DFT results

Task: estimate the r²SCAN result for vanadium incorporated on the Al sublattice in luzonite Ga0.75Al0.25As (ordered alloy).
Answer: Q_Bader(V), q = 0 1.24 e and Q_Bader(V), q = -1 1.11 e

Task: estimate the r²SCAN result for vanadium incorporated on the Al sublattice in CuAu-I Ga0.5Al0.5As (ordered alloy).
Answer: Q_Bader(V), q = 0 1.23 e and Q_Bader(V), q = -1 1.11 e